DFT results

compound & system & theory & remark & E$_{sol}$ (most stable site, vs. free gas, < 0 if bound, median of 5 cells) [eV] \\
\hline
glassy Y$_2$Si$_2$O$_7$ & one Ar atom & rev-vdW-DF2 on r2SCAN+rVV10 geometries & not checked against measurements; a learned potential made the glass & 0.58 \\